Calculated properties

With DFT-HSE06, we obtain for rhombohedral ordered In₀.₅Al₀.₅P₀.₇₅Sb₀.₂₅ (R3m, #160) (under biaxial strain of +2% in the (112̄0) plane) a lowest optical phonon at the zone centre (negative if imaginary) of 47.55 cm⁻¹.
Calculations on rhombohedral BiOsBa₂O₆ (R3̄, #148) (P = 3 GPa) with HISS (remark: not the ground state) yield a lowest optical phonon at the zone centre (negative if imaginary) of 34.96 cm⁻¹.
Calculations on tetragonal GaSrN (P4/nmm, #129) with HSE12s yield a lowest optical phonon at the zone centre (negative if imaginary) of 60.80 cm⁻¹.
With MEAM (force field), we obtain for cubic AlPd (P2₁3, #198) (under biaxial strain of -1% in the (001) plane) a lowest optical phonon at the zone centre (negative if imaginary) of 91.06 cm⁻¹.
Calculations on rhombohedral InTiLa₂O₆ (R3̄, #148) with SevenNet-0+D3(BJ) (machine-learned potential) yield a lowest optical phonon at the zone centre (negative if imaginary) of 26.59 cm⁻¹.
With PET-OMat-S (machine-learned potential), we obtain for trigonal Bi₂CaO₆ (P3̄1m, #162) a lowest optical phonon at the zone centre (negative if imaginary) of 76.26 cm⁻¹, a mean lattice thermal conductivity at 300 K of 4.888 W/(m K), a lattice thermal conductivity across the c axis at 300 K of 5.959 W/(m K), a lattice thermal conductivity along the c axis at 300 K of 2.747 W/(m K) and a mean lattice thermal conductivity at 300 K with a single isotope of each element of 4.906 W/(m K).
Calculations on In2GaAl2Sb5 (R3m) with PET-OMat-S (machine-learned potential) yield a lowest optical phonon at the zone centre (negative if imaginary) of 27.41 cm⁻¹.
With DFT-r2SCAN, we obtain for tetragonal MoP (molybdenum monophosphide) (I4₁md, #109) a lowest optical phonon at the zone centre (negative if imaginary) of 148.3 cm⁻¹, a resistivity from phonons at 300 K (in the basal plane) of 30.93 μΩ cm, a resistivity from phonons at 300 K (along c) of 24.43 μΩ cm, an electron-phonon coupling constant λ of 0.570 and an electrons' mean free path at 300 K of 4.460 nm.